Calculated properties

the magnesium platinum aluminum germanide Mg3PtAl3Ge2 in No. 189 was studied in HSE06, where its theoretical energy band gap equals 0.00 eV. Within PBEsol, the iridium boride IrB2 in No. 59 (remark: without LO-TO splitting) is found to have a highest-frequency Γ mode without LO–TO splitting of 746 1/cm. Sc2AlGa intermetallic in No. 123 was studied in HSE06, where its theoretical energy band gap equals 0.00 eV. Ge3Si7 in No. 160 (+1.5% biaxial strain in the (0001) plane) was studied in PBEsol, where its average volume per atom equals 21.3 A^3/atom. Within HSE06, RbNa2SbSeS3 in No. 8 is found to have a theoretical energy band gap of 3.16 eV. the calcium silver gold arsenide Ca4Ag3AuAs4 in No. 44 (on the lattice of Ca4Ag3AuP4) was studied in LDA, where its electronic DOS in a window of about ±0.4 eV centered on the Fermi energy equals 0.208 states/eV per atom. Co2Sn3Pb intermetallic in No. 42 (at 4 GPa) was studied in r2SCAN (remark: without LO-TO splitting), where its highest-frequency Γ mode without LO–TO splitting equals 226 1/cm. the magnesium cadmium zinc oxide Mg2CdZn2O5 in No. 160 was studied in MACE-MPA-0 (machine-learned potential), where its K0 equals 108 GPa. Within vdW-DF3-opt1, Ca2Ni3Sn intermetallic in No. 166 is found to have an electronic DOS in a window of about ±0.2 eV centered on the Fermi energy of 0.594 states/eV per atom. Within r²SCAN+D3(BJ), Na2ZnOTe in P4/mmm is found to have a reflectivity at 589 nm of 21.43 %, a n at 589 nm of 2.613, an extinction coefficient at 589 nm of 0.500, a n at 193 nm of 1.613 and an extinction coefficient at 193 nm of 1.644. CaNi3Al2 intermetallic in No. 191 (at 2 GPa) was studied in HSE06, where its wavenumber of the lowest-lying optical phonon at the Brillouin zone centre (negative if imaginary) equals -28.00 1/cm. CoCuAu8 intermetallic in No. 65 was studied in PET-OMat-S (machine-learned potential) (remark: not the ground state; doubtful: it relaxed to a cell whose proportions differ from the given one's by over 8%), where its Hill shear modulus equals 16.97 GPa, its E_Hill equals 48.84 GPa, its νH equals 0.439, its vL (polycrystal) equals 3.042 km s⁻¹, its S-wave velocity of the polycrystalline material equals 1.003 km s⁻¹ and its Debye temperature from elastic wave velocities equals 132.9 K. Within HSE06, Ru3Cu2Al5 intermetallic in No. 123 is found to have an average volume per atom of 13.3 A^3/atom. Within MS2, Ga2Al2N3P in P3m1 (at 5 GPa) is found to have an average volume per atom of 12.3 A^3/atom. Within HISS, Ba2Ni3Ga in Pmm2 is found to have an average volume per atom of 23.3 A^3/atom. Within r2SCAN, LaAlCN2O2 in No. 156 (remark: doubtful) is found to have a direction-averaged hole mass mh (harmonic mean) of 1.619 m_e.